A Ga atom (bonded to 5 O; 3.38 Å from the defect) at interstitial H (charge -1; as a hydroxyl; nearest metals In at 2.1 Å, In at 2.4 Å, In at 2.4 Å, In at 2.7 Å and In at 2.8 Å) in amorphous oxide of In and Ga in the atomic ratio 2:1 was studied in r²SCAN (remark: such values missed their lab check; a learned potential made the glass; the structure isn't a minimum in HSE06; it may ionize in a larger cell; metals trap two of the electrons, and in HSE06 such forms are almost never as stable as charge +1), where its ⁷¹Ga quadrupole coupling C_Q (eQV_zz/h) equals -17.8 MHz and its quadrupolar asymmetry equals 0.59.
Within harmonic transition-state theory on rev-vdW-DF2, the reaction O3* → O2* + O* on Rh(211) precovered with 5.6 Cl per nm² (1.07 nm² cell) (remark: this method missed its lab check on clean surfaces' barriers; an adsorbed state may be short-lived; no saddle, as the path falls straight to the products; may be too fast, as any rise to the separated fragments isn't counted; a reactant or product has no intact minimum) is found to have a log10 of the reverse reaction rate per site in s⁻¹ at unit coverages and 300 °C of 1.7.
the SeCl⁻ + NiPr2 channel of dissociative attachment to SeCl(NiPr2) in the gas phase was studied in B2GP-PLYP-D3(BJ)//ωB97X-D3(BJ) (remark: not checked against measurements), where its thermochemical reaction threshold ΔE(0 K) equals 0.00 eV.
Within r2SCAN+rVV10, the reaction Ge-Se + CH3OH → Ge-OCH3 + H-Se of one molecule with one Ge-Se bond in non-crystalline GeSe (averaged over 3 representative bonds) (remark: this method missed its lab check on reaction energies; a learned potential made the glass; many such bonds gave no path; at some sites the search may have missed a lower form; at some sites it includes a lasting rearrangement of the glass) is found to have an energy of reaction from the separated gas molecule and glass, negative when energetically favored of 1.59 eV.
An N atom (bonded to 2 C) of intact adsorbed 1,2,4-triazole on (001)-oriented anatase TiO2 after surface hydroxylation (4.7 × 10¹⁴ terminal OH groups/cm²) (θ = 0.78 nm⁻²) was studied in r2SCAN ΔSCF on r2SCAN+rVV10 geometries (remark: the real surface's full reconstruction is left out), where its N 1s core-level binding energy (CLBE, from the surface's pre-adsorption vacuum level, aligned to one measured peak) equals 404.70 eV.
Within ωB97X-D3(BJ), gaseous VHEt3 (name: triethylhydridovanadium) is found to have a V–H distance (center to ligand) of 1.666 angstrom, a shortest center-to-ligand V-C distance of 1.984 angstrom, a largest V–C separation between centre and ligand of 2.006 angstrom, a minimum bond angle θ(C–V–C) of 98 deg, a largest ∠C–V–C of 112 deg and a narrowest C–V–H angle of 110 deg.
gaseous Sc(PH2)Br2 was studied in ωB97X-D3(BJ), where its electric dipole moment equals 0.71 D.
Within r2SCAN+rVV10, wurtzite Al0.67Sc0.33N co-doped with Ca (2.08% of cation sites) and Si (2.08% of cation sites) (zero external stress, random alloy modelled by one Al30Sc16SiCaN48 SQS) is found to have a mean Ca charge state from Bader partitioning, positive for electron loss of 1.42 e.
Within rev-vdW-DF2, OH on S's site in free-standing monolayer SnS (puckered) (remark: not checked against measurements) is found to have a formation energy when neutral (from O2 gas, H2 gas and α-S) of -0.76 eV.
Within harmonic transition-state theory on rev-vdW-DF2, CH3CCH* → CH3CC* + H* on Hf/N-terminated HfN(100) (remark: this method missed its lab check on barriers) is found to have a log10 of the forward rate coefficient in s⁻¹ at 200 °C of 5.2, a log10 of the forward rate coefficient in s⁻¹ at 300 °C of 6.7, a log10 of the forward rate coefficient in s⁻¹ at 400 °C of 7.8, a log10 of the reverse reaction rate per site in s⁻¹ at unit coverages and 300 °C of 5.6 and a log10 of the reaction probability per incident gas molecule at 300 °C of 0.0.
the reaction ZrCl2* + H* → ZrCl* + HCl* on Al-terminated D023-ZrAl3(110) was studied in rev-vdW-DF2 (remark: this method missed its lab check; a lower minimum lies just before the saddle), where its activation barrier with respect to the separately adsorbed reactants equals 1.96 eV.
Li on Ge's site in diamond-cubic Ge [Fd-3m] (charge -1, 2 unpaired electrons) was studied in PBEsol (partly with r2SCAN force constants) + T-matrix (remark: not checked against measurements; leaves out scattering by the defect's spin or reorientation; rough, as its electronic state depends on the k-points; the host's gap nearly or wholly closes in this functional; rough, as an atom is too loosely held to be harmonic), where its lowest resonant phonon-scattering frequency, sharp or broad, from the scattering phase shifts equals 1.2 THz.
the TiBr4/Si2H6 thermal ALD process for TiSi2 on Si-terminated TiSi2(111) (C54 phase) (doses: 10 Pa for 2 s then 100 Pa for 10 s, with 5 s purges) was studied in a mean-field microkinetic model on optB88-vdW//rev-vdW-DF2 (worse than guessing on published processes) (remark: this model missed its lab check; some by-products' volatility is assumed; saturation is unsure, as dense layers rebuild the surface; no growth of TiSi2; that may be false, as this functional puts deposition too far uphill), where its net growth per cycle (GPC) of Si at 400 °C equals 0.027 atoms/nm² and its net growth per cycle (GPC) of Ti at 400 °C equals 0.014 atoms/nm².
Within r2SCAN+rVV10 with HSE06 band edges + a hydrogenic model with r2SCAN's band mass, Y on the Pb site (Y_Pb) in rocksalt lead selenide (remark: spin-orbit coupling matters here, and is left out; this method missed its lab check) is found to have a (+/0) level relative to the valence band maximum of 0.72 eV and a (+/0) level's depth below the conduction band minimum of 0.00 eV.
Zn adatom at a close-packed Cu(100) step was studied in transition-state theory on r2SCAN+rVV10 (remark: this method missed its lab check on barriers), where its hop frequency per pathway along the bottom of the step at 25 °C equals 2.2e+07 s⁻¹, its hop frequency per pathway along the bottom of the step at 100 °C equals 2.4e+08 s⁻¹, its hop frequency per pathway along the bottom of the step at 250 °C equals 3.8e+09 s⁻¹ and its hop frequency per pathway along the bottom of the step at 400 °C equals 1.7e+10 s⁻¹.
S on N's site next to Zr on Al's site in wurtzite AlN [P63mc] (in its lowest form at each charge) was studied in HSE (remark: not checked against measurements), where its defect relaxation volume in charge state -1 at E_F = E_VBM equals 22.8 Å^3, its defect relaxation volume in charge state -1 at E_F = E_CBM equals 15.8 Å^3, its change in formation energy per unit tensile biaxial strain in the (001) plane for charge state -1 with the Fermi level at the valence band maximum equals -512 meV/%, its strain derivative of the defect formation energy for uniaxial stress along [100] (tensile strain positive), charge state -1, E_F at the VBM, minimum over defect orientations equals -200 meV/% and its strain coefficient of the formation energy (tension positive) for uniaxial loading along [100] with free lateral relaxation, most positive over orientations, charge -1, Fermi level at E_V equals -173 meV/%.
Within transition-state theory on r2SCAN+rVV10, the reaction Si-H + NH3 → Si-NH2 + H2 of one molecule with one Si-H bond in Si52N56H16 model of Si-rich a-SiN:H with 13% hydrogen content (single site chosen for low TS energy, bond length: 1.48 Å, attacked Si coordination: 1 H + 3 N, leaving H coordination: 1 Si) (remark: not checked against measurements; the glass is a bond-switching model; other bonds change too; may be several orders of magnitude too high; rough, as the saddle's unstable mode wasn't resolved; a higher saddle may lie on the way; no tunnelling or back reaction) is found to have a common logarithm of the rate per bond in s⁻¹ at sorption equilibrium with 1 bar of gas at 25 °C of -8.7.
Sb on the Zr site (Sb_Zr) in zirconium diboride [P6/mmm] was studied in RPBE on r2SCAN geometries (remark: not checked against measurements; may not be converged with the cell's size), where its solution energy of Sb relative to bulk Sb and bulk Zr equals 7.25 eV.
The reaction In* + 3 F* + 3 HI(g) → In vacancy + InI3(g) + 3 HF(g) at a top In atom (originally bonded to 3 O and 3 F) on F-terminated bixbyite In2O3(111) (3.4 F nm⁻²) (1.78 nm² surface cell) was studied in r2SCAN+rVV10 (remark: this method missed its lab check on which materials etch), where its total reaction energy per atom removed equals 3.76 eV.
Within PBEsol ΔSCF on r2SCAN+rVV10 geometries, a surface W atom (bonded to O and 10 W, and to Cl of the adsorbate; 1.2 Å below the adsorbate-free surface's top heavy atom; one of 3 alike) beside reacted HfCl4 (split into Cl3Hf (on O and W) and Cl (on W)) on W(110) with half a monolayer of O adsorbed at three-fold hollows in a (2×1) pattern (θ = 0.88 nm⁻²) (remark: its lab check passed, but had no case like this; other products may be lower) is found to have a BE(W 4f7/2) relative to the Fermi edge with single-line experimental calibration of 31.58 eV and a W 4f7/2 binding energy shift relative to the substrate peak of 0.19 eV.
a hexagonal wurtzite Al0.67Sc0.33N(0001) slab between the Ti-terminated (111) surfaces of two TiN electrodes shorted together (8 cation planes thick, ordered alloy with zigzag chains of the rarer cation, rock-salt TiN strained to fit the film, abrupt single-domain model, with Sc in place of all the outermost cations at its top interface, at the top electrode) was studied in LDA on r2SCAN+rVV10 geometries (remark: the same calculation in r2SCAN+rVV10 missed its lab check; the electrode is strained by up to 5.6%; carriers spilled into the film in r2SCAN+rVV10, so barriers and fields reflect a pinned band edge, not the interface; includes any change in the interface's bonding), where its change in electron barrier height on polarisation reversal (pointing away from the electrode minus towards it) equals -1.70 eV.
The Na-Sn pair (Na_i–Sn_Si) in quartz (silica) [P3221] (charge 0, spin 1/2, about C1 symmetry, nucleus: Sn with 4 O at 1.99 to 2.05 Å, part of the defect and with the most spin) was studied in PBEsol on HSE06 geometries (remark: the isotropic part lacks core polarization), where its isotropic ¹¹⁹Sn hyperfine coupling constant A_iso equals -13635 MHz and its anisotropic ¹¹⁹Sn hyperfine coupling constant b (A∥ = a + 2b) equals -190 MHz.
Within r²SCAN, one impact of a neutral 25 eV Ar atom on fluorinated monoclinic HfO2(-111) surface with 18.3 F atoms per nm² (incident at 55° from the normal, on a line that passes 1.85 Å from F 1.2 Å above the top and 0.91 Å from F 0.9 Å above the top, slab at 0 K, at the moment of the greatest force on the projectile) (remark: not checked against measurements; one trajectory, not a mean) is found to have an E_pot − E_pot(slab at rest, projectile at ∞) of 11.24 eV.
Within PBE0-D4//rev-vdW-DF2, solid Ta(hmds)(CH2tBu)2(C3H9NSi) (CH2tBu has SMILES CC(C)(C)[CH2-], C3H9NSi has SMILES C[Si](C)(C)[N-2]) (molecular solid, P-1, 4 f.u. per primitive cell) (remark: the same calculation in rev-vdW-DF2 missed its lab check on differences between like compounds) is found to have a static-lattice sublimation energy of 109.5 kJ mol⁻¹, a Δ_subH at 298 K (approximated by static Δ_subE − 2RT) of 104.5 kJ mol⁻¹ and a ΔE_disp (D4 part of the static sublimation energy) of 133.9 kJ mol⁻¹.